AsCa2I (R-3m, #166) by derived from HSE06, and from the study of doping limits (r²SCAN+rVV10, against HSE06's band edges) => width of the Fermi-level window between the doping limits 2.35 eV
BrCu3I2 (Imm2, #44) by derived from HSE06, and from the study of doping limits (r²SCAN, against HSE06's band edges) => width of the Fermi-level window between the doping limits 0.88 eV